Calculated properties

Calculations on triclinic Lu3CuO6 [P-1] ([010] axis strained uniaxially by +3%) with r2SCAN+D3(BJ) yield a computed lowest direct bandgap of 0.914 eV.